{"compound": "InS3Si", "space_group": "R-3", "system": "(0001) surface", "method": "DFT-r2SCAN", "E_surf [J m-2]": 0.03}
{"compound": "zinc indate", "space_group": "P4_122", "system": "(211) surface", "method": "DFT-r2SCAN", "remark": "may be polar", "E_surf [J m-2]": 1.37}
{"compound": "B4Nb2Ta", "space_group": "Immm", "system": "(015) surface", "method": "DFT-r2SCAN", "E_surf [J m-2]": 2.92}
{"compound": "rhombohedral Sb", "space_group": "R-3m", "system": "(0001) surface", "method": "rev-vdW-DF2", "E_surf [J m-2]": 0.31}
{"compound": "Pd7B3", "space_group": "P63mc", "system": "(10-12) surface", "method": "DFT-r2SCAN", "E_surf [J m-2]": 1.65}
{"compound": "Ti8O13", "space_group": "R-3", "system": "(11-23) surface", "method": "r2SCAN+rVV10", "E_surf [J m-2]": 0.98}
{"compound": "GaLaZn", "space_group": "P6_3/mmc", "system": "(0001) surface", "method": "DFT-r2SCAN", "E_surf [J m-2]": 1.16}
{"compound": "Mg3NZn", "space_group": "Pm-3m", "system": "(310) surface", "method": "DFT-r2SCAN", "E_surf [J m-2]": 1.05}
{"compound": "YRh2", "space_group": "P63/mmc", "system": "(10-11) surface", "method": "r2SCAN+rVV10", "E_surf [J m-2]": 2.16}
{"compound": "AsTe3Zr3", "space_group": "P6_3/m", "system": "(11-20) surface", "method": "DFT-r2SCAN", "E_surf [J m-2]": 0.78}
{"compound": "Mo5Nb5Si6", "space_group": "Cm", "system": "(11-2) surface", "method": "DFT-r2SCAN", "E_surf [J m-2]": 2.39}
{"compound": "MgN6Zr5", "space_group": "C2/m", "system": "(131) surface", "method": "DFT-r2SCAN", "E_surf [J m-2]": 1.54}
{"compound": "Pt5SiSn", "space_group": "P4/mmm", "system": "(001) surface", "method": "DFT-r2SCAN", "E_surf [J m-2]": 1.68}
{"compound": "beta1-PdZn", "system": "(112) surface", "method": "r2SCAN+rVV10", "E_surf [J m-2]": 1.88}
{"compound": "CsHgScTe3", "space_group": "Cmcm", "system": "(131) surface", "method": "r2SCAN+rVV10", "E_surf [J m-2]": 0.38}
{"compound": "CdInSbTe", "space_group": "R3m", "system": "(01-18) surface", "method": "DFT-r2SCAN", "E_surf [J m-2]": 0.35}